DFT results

Q: What does r2SCAN meta-GGA give for Ga for Si in the film (site 11, with 7 Ti and 2 Si as neighbours) at a contact of amorphous Ti0.50(Si,Ge)0.50 on Si0.5Ge0.5, sample 7?
A: The volume added by the dopant is 1.99 Å³, the energy left once the dopant is taken out is -0.00028 eV and the volume change left once the dopant is taken out, in size is 0.29 Å³.

Q: What does PET-MAD (a learned potential, grain ang: 18, relaxed ang: 13) give for a Σ5(210) grain boundary in Cu with S for its roomy atom?
A: The segregation energy per defect is -1.02 eV, the boundary energy is -0.161 J/m² and the excess volume is 1.26 Å.

Task: estimate the HSE06 (VASP, on a learned potential's structure, mesh: 4) result for B migration along Si³⁺–O–Si³⁺ at the Si(110)/SiO2 interface (model E, across site 21, ∠Si–O–Si = 139°).
Answer: formation energy relative to the atom in crystalline Si 3.09 eV and energy change in the hop -0.167 eV

Task: estimate the PET-MAD (a learned potential) result for an O-covered Ir monolayer on Ir/Os(0001) under a strain of +4%.
Answer: O adsorption energy at 1/4 ML -3.28 eV, O adsorption energy from 1/4 to 1/2 ML -2.53 eV, O adsorption energy from 1/2 to 1 ML -1.76 eV and upright O vibration at 1/4 ML 393 cm⁻¹

Q: What does r²SCAN (CP2K, on a learned potential's structure) give for a Σ13(320) GB in Mo?
A: The specific resistance is 0.7005 fΩ m².

Q: What does PET-MAD (a learned potential, unrelaxed) give for In_Si at the a-Ti0.50Si0.50/Si contact (sample 9, plane 3, site 4, neighbours: 1 Ti, 4 Si)?
A: The segregation energy from the bulk is -0.815 eV.

Task: estimate the PET-MAD (a learned potential) result for a (11-23) GB in ruthenium decorated with S in void 3 and missing its tightly packed Ru atom.
Answer: segregation energy per defect -0.832 eV, boundary energy 1.97 J/m² and excess volume 0.865 Å

Q: What does r²SCAN (our DFT code, on a learned potential's structure) give for a Σ7 coincidence-site-lattice twist boundary on the (0001) plane of ruthenium?
A: The specific resistance is 0.5382 fΩ m².

Q: What does OrbMol (a learned potential, on PBE0 structures) give for the oxidative addition of the H3Si–GeH3 bond to BCl?
A: The insertion barrier is 52.45 kJ/mol, the reaction energy is -207.83 kJ/mol and the singlet-triplet gap of the attacker is 203.64 kJ/mol.

Q: What does PET-MAD (a learned potential) give for B hopping along Ge(for Si⁰)-Ge(for Si¹⁺)-O at a Si(110)/SiO2 interface, model A (entry 77: Si-Si 2.39 Å, Si-O-Si 164°)?
A: The energy change in the hop is -2.27 eV and the migration barrier is 1.19 eV.

Q: What does r2SCAN meta-GGA give for a Σ7(123) grain boundary in W with O in hole 1?
A: The segregation energy per defect is -3.26 eV and the excess volume is 0.436 Å.

Q: What does PET-MAD (a learned potential) give for the Si¹⁺–O–Si²⁺ diffusion pathway for Zn in Si(111)/SiO2 interface model E (across no. 14, θ_Si–O–Si = 130°)?
A: The formation energy relative to the atom in crystalline Si is 0.88 eV and the migration barrier is 1.21 eV.